DFT results

| crystal | case | functional | remark | result |
|---|---|---|---|---|
| aluminum nitride AlN | N_Al, charge -2, spin 1, about Cs symmetry, nucleus: Al with 4 N at 1.88 to 1.90 Å, 5.41 Å from the atom with the most spin, mean of 2 alike | r²SCAN on HSE06 geometries | - | net unpaired spin inside the atomic Voronoi polyhedron 0.003 electrons |
| the gas-phase dissociative electron attachment e⁻ + InCl3(CO) → InCl3⁻ + CO | - | r²SCAN-D4//ωB97X-D3(BJ) | not checked against measurements | 0 K thermochemical limit for the reaction -2.16 eV |
| anatase (TiO2) | Fe_Ti, charge -1, spin 5/2, about D2d symmetry, nucleus: Fe with 6 O at 1.98 to 2.04 Å, part of the defect and with the most spin | HSE | transition-metal guests' couplings missed their lab check; the orbital term is left out, and may be large | ⁵⁷Fe principal HFCC (least of the three by magnitude) -20.9 MHz; ⁵⁷Fe hyperfine principal value of intermediate magnitude -20.9 MHz; ⁵⁷Fe HFC tensor eigenvalue of greatest magnitude -21.0 MHz; core contribution to A_iso(⁵⁷Fe) -29.8 MHz |
| dried non-crystalline SiO2 with strained, surface-exposed Si and free OH at an areal density of 1.4 nm⁻² | Hf atom (in C6H16HfN2; bonded to 2 N, and to 3 O of the surface) of reacted Hf(NEtMe)4 (split into C6H16HfN2 (on O and Si) and 2 × C3H8N (on Si)), surface concentration Γ = 0.69 nm⁻² | r²SCAN ΔSCF on r²SCAN+rVV10 geometries | not checked against measurements; one small patch, and a learned potential made the glass; the surface is metastable, as it has a lower form; other products may be lower; less sure for a transition metal in a compound | Hf 4f7/2 core-level shift (CLS) referenced to Hf coordinated by 4 N in the free Hf(NEtMe)4 molecule 1.22 eV; initial-state part of the Hf 4f7/2 shift (relative to Hf bonded to 4 N in gaseous Hf(NEtMe)4) 1.52 eV; final-state (screening) part of the Hf 4f7/2 shift (relative to Hf bonded to 4 N in gaseous Hf(NEtMe)4) -0.30 eV |
| SiF2 adsorbed on Ru(0001) | - | detailed balance with unit sticking on rev-vdW-DF2 | this method missed its lab check on binding energies | log10 of the desorption rate constant in s⁻¹ at 200 °C -11.9; log10 of the desorption rate constant in s⁻¹ at 300 °C -6.9; log10 of the desorption rate constant in s⁻¹ at 400 °C -3.5 |
| monoclinic (P21/c) ZrO2 with Al on 12.5% of the cation sites and compensating vacancies on 3.12% of the O sites, with the dopants filling adjacent cation planes in turn, normal to the polar phase's a axis | Zr28Al4O62 supercell, zero stress | HSE | not checked against measurements | shortest pseudocubic lattice parameter 5.135 Å; second-longest pseudocubic lattice parameter 5.137 Å; max(apc, bpc, cpc) 5.291 Å |
| gaseous ZrOI2 | name: diiodooxozirconium | r²SCAN-D4//ωB97X-D3(BJ) | not checked against measurements | ionization energy without geometry relaxation 9.36 eV; adiabatic ionisation energy 9.05 eV; adiabatic electron affinity (EA_a) 2.34 eV |
| one Ta atom filling a single Al vacancy 2.1 Å beneath the Al/Co-terminated (110) facet of CoAl | - | rev-vdW-DF2 | - | Ta height above the topmost atoms of the clean surface -2.02 Å; Ta offset from the lattice site 0.10 Å; shortest Ta–Co distance 2.40 Å; shortest Ta–Al distance 2.87 Å; q_Bader(Ta) 0.93 e; maximum displacement of the host atoms 0.10 Å |